Simulation summary

atomic I adsorbed on N/Ti-terminated TiN(100); optB88-vdW//rev-vdW-DF2 (remark: the same calculation in rev-vdW-DF2 missed its lab check); adsorption energy (negative if bound) -3.05 eV; formation energy (against HI(g) and H2(g)) -1.97 eV
atomic N adsorbed on α-cristobalite SiO2(101) with 4.9 Si-CH3 per nm², surface coverage 0.61 /nm²; RPBE-D3//r2SCAN+rVV10 (remark: not checked against measurements; at best metastable, as a reacted form is lower in r2SCAN+rVV10); adsorption energy (negative if bound) -0.08 eV; adsorption energy (against half a free N2 molecule) 4.97 eV
GeH₄(ads) on bare monoclinic-phase HfO₂(-111), associative (non-dissociative) adsorption at 0.76 nm⁻²; r2SCAN+rVV10 (remark: not checked against measurements); adsorption energy (negative if bound) -0.48 eV
SiF₂/a-Al₂O₃ with 7.2 surface OH groups per nm², associative (non-dissociative) adsorption at 0.90 nm⁻²; rev-vdW-DF2//r2SCAN+rVV10 (remark: not checked against measurements; one small patch, and a learned potential made the glass; the surface is metastable, as it has a lower form; a bond of the surface opens); adsorption energy (negative if bound) -1.50 eV
N2 adsorbed on a free monolayer of MoS2, coverage 0.72 per nm², intact; HSE06-D3//r2SCAN+rVV10 (remark: not checked against measurements); adsorption energy (negative if bound) -0.14 eV
NH2 adsorbed on Si(100)-(2×1), with one NH2 and one H on each dimer, and every NH2 on the same side of the row, coverage 0.85 per nm², intact; r2SCAN+rVV10 (remark: not checked against measurements; at best metastable, as a reacted form is lower in r2SCAN+rVV10; a bond of the surface opens); adsorption energy (negative if bound) -1.80 eV
SiH₄ adsorbed on β-Si₃N₄(0001) carrying 6.0 F atoms and 6.0 NH groups per square nanometre, associative (non-dissociative) adsorption at 0.67 nm⁻²; RPBE-D3//r2SCAN+rVV10 (remark: not checked against measurements); adsorption energy (negative if bound) -0.25 eV
NiCl₂ on the Si-terminated (111) surface of NiSi₂; rev-vdW-DF2 (remark: this method missed its lab check); adsorption energy (negative if bound) -3.18 eV; formation energy (against Ni(s), HCl(g) and H2(g)) -1.75 eV
H₂O adsorbed on AlN(10-10) carrying a single NH₂ on every top-layer Al and a single H on every top-layer N, associative (non-dissociative) adsorption at 1.08 nm⁻²; HSE06-D3//r2SCAN+rVV10 (remark: not checked against measurements); adsorption energy (negative if bound) -0.53 eV
adsorbed CH₃C(O)NCH₂ on Rh(111); optB88-vdW//rev-vdW-DF2 (remark: the same calculation in rev-vdW-DF2 missed its lab check); adsorption energy (negative if bound) -2.43 eV; formation energy (against CH4(g), NH3(g), H2O(g) and H2(g)) 2.40 eV
adsorbed cyclo-CH₂CH₂CH₂CH₂CH₂CH₂CH₂CH₂ on the (111) surface of copper; optB88-vdW//rev-vdW-DF2 (remark: the same calculation in rev-vdW-DF2 missed its lab check); adsorption energy (negative if bound) -0.78 eV; formation energy (against CH4(g) and H2(g)) 4.68 eV
Ru(EtCp)2 adsorbed on Ru(0001) precovered with 3.8 NH per nm², 1.59 nm² cell; RPBE//rev-vdW-DF2 (remark: the same calculation in rev-vdW-DF2 missed its lab check on clean surfaces); adsorption energy (negative if bound) 1.22 eV; change in adsorption energy from the clean surface (positive if weaker) 0.65 eV
adsorbed CH₃CH₂CH₃ on Ir(111); r2SCAN+rVV10//rev-vdW-DF2 (remark: the same calculation in rev-vdW-DF2 missed its lab check); adsorption energy (negative if bound) -0.55 eV; formation energy (against CH4(g) and H2(g)) 0.96 eV
HNMe2 adsorbed on fluorinated anatase TiO2(101), with 5.2 terminal F and 5.2 bridging F per nm², coverage 0.86 per nm², intact; RPBE-D3//r2SCAN+rVV10 (remark: not checked against measurements); adsorption energy (negative if bound) -0.79 eV
tBuCOOH adsorbed on bare Mo(110), associative (non-dissociative) adsorption at 0.89 nm⁻²; vdW-DF2 (remark: the same calculation in r2SCAN+rVV10 missed its lab check); adsorption energy (negative if bound) -1.26 eV
SiCl₄ on GaN(0001) where each top Ga atom carries either NH₂ (three in four) or NH₃ (one in four), associative (non-dissociative) adsorption at 0.95 nm⁻²; r2SCAN+rVV10 (remark: not checked against measurements; the slab has an unscreened polarization field; at best metastable, as a reacted form is lower in r2SCAN+rVV10); adsorption energy (negative if bound) -0.41 eV